monoclinic HfO2 (space group P2_1/c), hafnium–oxygen divacancy; DFT-HSE06 (remark: v_Hf–v_O(-4) may not be converged; v_Hf(-4) may not be converged); E_bind (isolated defects minus complex) for (V_{Hf}-V_{O})[−4] formed from V_{Hf}[−4] + V_{O}[0] 0.32 eV
α-quartz SiO2, complex of a carbon atom occupying an oxygen lattice site and a carbon atom occupying an oxygen lattice site; DFT-HSE06; E_bind (isolated defects minus complex) for (C_{O}-C_{O})[0] formed from C_{O}[0] + C_{O}[0] 4.72 eV; E_bind (isolated defects minus complex) for (C_{O}-C_{O})[−1] formed from C_{O}[−1] + C_{O}[0] 3.90 eV
beta-Ga2O3 (space group C2/m), Sn on Ga's site next to Ti on Ga's site; DFT-HSE06; E_bind (isolated defects minus complex) for Fermi level at the host's own trapped hole's level -0.38 eV; E_bind (isolated defects minus complex) for Fermi energy at mid-gap -0.38 eV; E_bind (isolated defects minus complex) for Fermi energy at the conduction band edge 0.01 eV; E_bind (isolated defects minus complex) for neutral defects 0.01 eV
GaN, complex of an arsenic atom occupying a nitrogen lattice site and a calcium atom occupying a gallium lattice site; DFT-HSE06 (remark: As_N–Ca_Ga(+4) can rearrange into a lower defect; As_N–Ca_Ga(+4) may not be converged; As_N–Ca_Ga can rearrange into a lower defect; the host may rearrange around As_N–Ca_Ga(+4)); E_bind (isolated defects minus complex) for Fermi energy at the valence band edge 1.76 eV
zincblende SiGe, complex of a boron atom occupying a germanium lattice site and a germanium vacancy, long-range-ordered alloy; DFT-HSE06 (remark: B_Ge–v_Ge(-1) can rearrange into a lower defect; v_Ge(-1) can rearrange into a lower defect); E_bind (isolated defects minus complex) for Fermi energy at mid-gap 0.01 eV
beta-Si3N4, complex of an oxygen atom occupying a nitrogen lattice site and an oxygen atom occupying a nitrogen lattice site; PBE0; E_bind (isolated defects minus complex) for (O_{N}-O_{N})[+2] formed from O_{N}[+1] + O_{N}[+1] -0.55 eV
orthorhombic Si2N2O (space group Cmc2_1), complex of an aluminum atom occupying a silicon lattice site and a nitrogen vacancy; PBE0 (remark: Al_Si–v_N can rearrange into a lower defect; v_N can rearrange into a lower defect); E_bind (isolated defects minus complex) for (Al_{Si}-V_{N})[0] formed from Al_{Si}[−1] + V_{N}[+1] 1.75 eV; E_bind (isolated defects minus complex) for (Al_{Si}-V_{N})[−2] formed from Al_{Si}[−1] + V_{N}[−1] -0.57 eV
ZnO, complex of an indium atom occupying a zinc lattice site and a nitrogen atom occupying an oxygen lattice site; DFT-r2SCAN; E_bind (isolated defects minus complex) for (In_{Zn}-N_{O})[+1] formed from In_{Zn}[+1] + N_{O}[0] 0.15 eV; E_bind (isolated defects minus complex) for (In_{Zn}-N_{O})[0] formed from In_{Zn}[+1] + N_{O}[−1] 0.83 eV
CuAu-I ordered InGaAs2 (space group P-4m2), S on As's site next to a vacancy of In, an ordered alloy; DFT-HSE06 (remark: v_In can rearrange into a lower defect); E_bind (isolated defects minus complex) for (S_{As}-V_{In})[0] formed from S_{As}[+1] + V_{In}[−1] 0.72 eV; E_bind (isolated defects minus complex) for (S_{As}-V_{In})[−1] formed from S_{As}[+1] + V_{In}[−2] 1.03 eV; E_bind (isolated defects minus complex) for (S_{As}-V_{In})[−2] formed from S_{As}[+1] + V_{In}[−2] + e⁻ 1.18 eV
rutile GeO2 (space group P4_2/mnm), complex of a fluorine atom occupying an oxygen lattice site and an oxygen vacancy; PBE0; E_bind (isolated defects minus complex) for (F_{O}-V_{O})[+3] formed from F_{O}[+1] + V_{O}[+2] -0.48 eV; E_bind (isolated defects minus complex) for (F_{O}-V_{O})[+1] formed from F_{O}[+1] + V_{O}[0] 0.49 eV
ZnTe, complex of an aluminum atom occupying a zinc lattice site and a chlorine atom occupying a tellurium lattice site; DFT-HSE06 (remark: the host may rearrange around Al_Zn–Cl_Te(0); Al_Zn–Cl_Te can rearrange into a lower defect); E_bind (isolated defects minus complex) for neutral defects 1.54 eV
fluorite CaF2, complex of a sodium atom occupying a calcium lattice site and an yttrium atom occupying a calcium lattice site; DFT-r2SCAN; E_bind (isolated defects minus complex) for (Na_{Ca}-Y_{Ca})[+1] formed from Na_{Ca}[0] + Y_{Ca}[+1] 0.13 eV; E_bind (isolated defects minus complex) for (Na_{Ca}-Y_{Ca})[0] formed from Na_{Ca}[−1] + Y_{Ca}[+1] 0.57 eV
monoclinic ZrO2 (space group P2_1/c), complex of a scandium atom occupying a zirconium lattice site and a silicon atom occupying a zirconium lattice site; DFT-HSE06 (remark: the host may rearrange around Sc_Zr–Si_Zr(+2); the host may rearrange around Sc_Zr(+1)); E_bind (isolated defects minus complex) for Fermi level at the host's own trapped hole's level 0.33 eV
rutile SnO2, complex of a fluorine atom occupying an oxygen lattice site and a nitrogen atom occupying an oxygen lattice site; DFT-r2SCAN (remark: F_O–N_O(+5) may not be converged; the host may rearrange around F_O–N_O(+5); N_O(+4) may not be converged; the host may rearrange around N_O(+4)); E_bind (isolated defects minus complex) for (F_{O}-N_{O})[+5] formed from F_{O}[+1] + N_{O}[+4] -0.97 eV
4H-SiC (space group P63mc), B on C's site next to interstitial C; DFT-r2SCAN (remark: B_C–C_i(+3) has rearranged away from the named sites); E_bind (isolated defects minus complex) for (B_{C}-C_{i})[+3] formed from B_{C}[+1] + C_{i}[+2] 4.67 eV
zinc-blende InP (space group F-43m), C on P's site next to Cd on In's site; DFT-HSE06 (remark: C_P–Cd_In(+2) can rearrange into a lower defect; the host may rearrange around C_P–Cd_In(+2); C_P–Cd_In can rearrange into a lower defect); E_bind (isolated defects minus complex) for (C_{P}-Cd_{In})[+2] formed from C_{P}[−1] + Cd_{In}[−1] + 4 h⁺ 0.41 eV
alpha-Al2O3 (space group R-3c), Hf on Al's site next to Si on Al's site; PBE0; E_bind (isolated defects minus complex) for (Hf_{Al}-Si_{Al})[+2] formed from Hf_{Al}[+1] + Si_{Al}[+1] -0.36 eV; E_bind (isolated defects minus complex) for (Hf_{Al}-Si_{Al})[0] formed from Hf_{Al}[+1] + Si_{Al}[−1] 2.80 eV; E_bind (isolated defects minus complex) for (Hf_{Al}-Si_{Al})[−2] formed from Hf_{Al}[−1] + Si_{Al}[−1] 2.25 eV
Si, complex of a substitutional bismuth impurity and a substitutional platinum impurity; DFT-HSE06; E_bind (isolated defects minus complex) for (Bi_{Si}-Pt_{Si})[+1] formed from Bi_{Si}[+1] + Pt_{Si}[0] 0.11 eV; E_bind (isolated defects minus complex) for (Bi_{Si}-Pt_{Si})[0] formed from Bi_{Si}[+1] + Pt_{Si}[−1] 0.45 eV
2H-WSe2 (space group P6_3/mmc), selenium divacancy; DFT-r2SCAN; E_bind (isolated defects minus complex) for (V_{Se}-V_{Se})[0] formed from V_{Se}[0] + V_{Se}[0] 0.55 eV; E_bind (isolated defects minus complex) for (V_{Se}-V_{Se})[−1] formed from V_{Se}[−1] + V_{Se}[0] 0.63 eV
GaP, complex of a nitrogen atom occupying a phosphorus lattice site and a nitrogen atom occupying a phosphorus lattice site; DFT-r2SCAN; E_bind (isolated defects minus complex) for (N_{P}-N_{P})[0] formed from N_{P}[0] + N_{P}[0] -0.16 eV
AlN, complex of an oxygen atom occupying a nitrogen lattice site and an oxygen atom occupying a nitrogen lattice site; DFT-r2SCAN; E_bind (isolated defects minus complex) for (O_{N}-O_{N})[+2] formed from O_{N}[+1] + O_{N}[+1] -0.57 eV; E_bind (isolated defects minus complex) for (O_{N}-O_{N})[0] formed from O_{N}[−1] + O_{N}[+1] 1.18 eV; E_bind (isolated defects minus complex) for (O_{N}-O_{N})[−2] formed from O_{N}[−1] + O_{N}[−1] 0.60 eV
HfSiO4 (space group I41/amd), N on O's site next to P on Si's site; DFT-r2SCAN; E_bind (isolated defects minus complex) for (N_{O}-P_{Si})[+2] formed from N_{O}[+1] + P_{Si}[+1] -0.37 eV; E_bind (isolated defects minus complex) for (N_{O}-P_{Si})[+1] formed from N_{O}[0] + P_{Si}[+1] 0.27 eV; E_bind (isolated defects minus complex) for (N_{O}-P_{Si})[0] formed from N_{O}[−1] + P_{Si}[+1] 1.14 eV; E_bind (isolated defects minus complex) for (N_{O}-P_{Si})[−2] formed from N_{O}[−1] + P_{Si}[−1] 0.23 eV
zircon-type ZrSiO4, complex of a phosphorus atom occupying a silicon lattice site and a phosphorus atom occupying a silicon lattice site; DFT-r2SCAN; E_bind (isolated defects minus complex) for (P_{Si}-P_{Si})[+2] formed from P_{Si}[+1] + P_{Si}[+1] -0.24 eV; E_bind (isolated defects minus complex) for (P_{Si}-P_{Si})[0] formed from P_{Si}[−1] + P_{Si}[+1] 0.24 eV; E_bind (isolated defects minus complex) for (P_{Si}-P_{Si})[−2] formed from P_{Si}[−1] + P_{Si}[−1] -0.10 eV
Ge, complex of a substitutional antimony impurity and interstitial fluorine; DFT-HSE06; E_bind (isolated defects minus complex) for (Sb_{Ge}-F_{i})[0] formed from Sb_{Ge}[+1] + F_{i}[−1] 0.41 eV